First-principles data

PBEsol+D3(BJ) run on C6H3Cl3 (C2/c), -0.8% biaxial strain in the (001) plane finished: directionally averaged hole effective mass (harmonic mean) = 2.157 m₀
TASK run on C8H18N2Te4 (C2/m), at 2 GPa finished: directionally averaged hole effective mass (harmonic mean) = 4.402 m₀
GLLB-SC run on ZnAlInS2Te2 (C2) (remark: doubtful) finished: directionally averaged hole effective mass (harmonic mean) = 0.398 m₀
r2SCAN run on ZnGa2AsPO7 (R3) (remark: doubtful) finished: directionally averaged hole effective mass (harmonic mean) = 5.804 m₀